Calculated properties

| compound | symmetry | system | method | magnetic moment of La (at the transition state) [μB] | relaxation volume (at the transition state) [Å³] | shortest La-Cu distance (at the transition state) [Å] | shortest La-Al distance (at the transition state) [Å] |
|---|---|---|---|---|---|---|---|
| Al2Cu | #140 | La diffusion by exchange with a vacancy, Al-site substitutional–vacancy pair, vacancy also on the Al site | DFT (r2SCAN) | 0 | 17.7 | 2.93 | 2.97 |